First-principles data

Within rev-vdW-DF2, triclinic Al1 In1 N8 Sc2 Y4 in P1 (remark: doubtful: it includes the strain energy of another functional's geometry) is found to have an excess enthalpy over a mechanical mixture of Cm Y2ScInN4 and Cm Y2ScAlN4 of 3.278 meV per atom.